Ba₂MnZn₂As₂O₂ in I4/mmm (+1% biaxial strain in the (001) plane) was studied in HSE06, where its theoretical E_gap equals 0.0 eV.
HfZr₂TiO₈ (hafnium zirconium titanium oxide) in Pm (+1% biaxial strain in the (001) plane) was studied in GW (G0W0@PBE), where its theoretical E_gap equals 5.5 eV.
Within PBEsol, Na₂LiTlI₄ (sodium lithium thallium iodide) in Cmmm is found to have a theoretical E_gap of 2.6 eV.
ScIn₂N₃ (scandium indium nitride) in P-3m1 was studied in PBEsol, where its theoretical E_gap equals 1.2 eV.
Measurements on unstrained LiGaS2 (Pna21) find a band gap of 4.15 eV. Within PBEsol, LiGaS₂ (lithium gallium sulfide) in I-42d (on the lattice of LiAlS2) is found to have a theoretical E_gap of 3.0 eV.
CdZn₃Se₃Te in Pmm2 was studied in HSE06, where its theoretical E_gap equals 1.7 eV.
TiMoN₂ (titanium molybdenum nitride) in I4₁/amd (on the lattice of TiNbN2) was studied in HSE06, where its theoretical E_gap equals 0.0 eV.
Pd₃Si₂ (palladium silicide) in P-3m1 was studied in HSE06, where its theoretical E_gap equals 0.0 eV.
Within HSE12s, HfSeH₂ in R3m (on the lattice of HfSH2) is found to have a theoretical E_gap of 1.0 eV.
Within B3LYP, La₂Pb₂S₃OCl₂ in Pm is found to have a theoretical E_gap of 2.6 eV.
Within WC, GaAl₅P₃As₃ in P3m1 is found to have a theoretical E_gap of 1.3 eV.
Na₂ScInI₄Br₂ in P-1 was studied in r2SCAN-L, where its theoretical E_gap equals 1.9 eV.
Within BEEF-vdW, ScPt6Cu in P4/mmm is found to have a theoretical E_gap of 0.0 eV.
Ti₄O (titanium oxide) in Pm-3m was studied in TM, where its theoretical E_gap equals 0.0 eV.
Within HISS, MoAs in P63/mmc is found to have a theoretical E_gap of 0.0 eV.
Within HSE06, Mg5HgO6 in P4/mmm is found to have a theoretical E_gap of 0.0 eV.
Within AM05, Ti₄Si₃GeTe₄ in I-42m is found to have a theoretical E_gap of 0.0 eV.
Within HSE12+SOC, Cu₅InP (copper indium phosphide) in P4/mmm is found to have a theoretical E_gap of 0.0 eV.
When unstrained In2Te3 (α, F-43m) is measured, the band gap is 1.2 eV (0 K). Bi2Te3-type In₂Te₃ (+2.4% uniaxial strain along [0001], other dimensions held) was studied in HSEsol, where its theoretical E_gap equals 0.0 eV.
Within HISS+SOC, Ba₂SrNBi in P4/mmm is found to have a theoretical E_gap of 0.2 eV.
CdPbO₃ (cadmium lead oxide) in R-3 was studied in optB88-vdW, where its theoretical E_gap equals 0.0 eV.
Within r2SCAN+SOC, ScIrGa2 in Cmcm (at 1.5 GPa) is found to have a theoretical E_gap of 0.0 eV.
ZrIr₂Zn intermetallic in P4/mmm (-1.5% biaxial strain in the (110) plane) was studied in HSE12s, where its theoretical E_gap equals 0.0 eV.
In₃GaN₄ (indium gallium nitride) in P3m1 was studied in r2SCAN, where its theoretical E_gap equals 0.3 eV.
PbTi₂SnO₆ (lead titanium tin oxide) in Amm2 was studied in HSEsol+SOC, where its theoretical E_gap equals 2.4 eV.
wolframite-type InNbO₄ was studied in RS-DDH, where its theoretical E_gap equals 5.2 eV.
ZrSn₂S₂Se₄ in P3m1 was studied in M06-SX, where its theoretical E_gap equals 1.5 eV.
CsCaAs (cesium calcium arsenide) in P4/nmm was studied in PBEsol, where its theoretical E_gap equals 1.5 eV.
NiCoSi₂ (nickel cobalt silicide) in P2₁ (on the lattice of IrCoSi2) was studied in optB88-vdW, where its theoretical E_gap equals 0.0 eV.
Within HSE06, SrPdPt₂O₆ (strontium palladium platinum oxide) in Cmmm (+4.5% biaxial strain in the (100) plane) (remark: doubtful) is found to have a theoretical E_gap of 1.0 eV.
Within AM05, MgCd3S3Se in P3m1 (-2.4% biaxial strain in the (0001) plane) is found to have a theoretical E_gap of 1.0 eV.
Within HSE06, RuCu intermetallic in P4/nmm is found to have a theoretical E_gap of 0.0 eV.